Crystal; Symmetry; Theory; αV/3 at 300 K (r2SCAN, full QHA) [ppm/°C]; Fraction of the positive contribution to thermal expansion canceled by modes with negative Grüneisen parameters at 300 K (r2SCAN) [%]
Pd5Mg2; C2/m; r2SCAN; 14.9; 0.00